DFT results

Q: What does r2SCAN+rVV10 give for AuIn$_5$Te$_8$ (gold indium telluride) (space group P$\bar{4}$2m)?
A: The n-type DOS effective mass is 0.10 m0, the effective DOS N$_c$ (T = 300 K) is 8.5e+17 cm⁻³, the energy of the next conduction band above the lowest one is 0.24 eV, the m$_h$ is 0.71 m0, the m$_{dh}$* is 2.9 m0 and the effective density of states at the valence band edge at 300 K is 1.2e+20 cm⁻³.

Q: What does HSE give for ordered Sn$_{0.75}$Ge$_{0.25}$Te (space group P4/mmm)?
A: The theoretical electronic band gap E$_g$ with SOC included is 0.00 eV.